Computed values

compound  system  method  remark  EA [eV]
W2MoTeS2Se3  sheet  DFT (PBEsol)  doubtful  3.80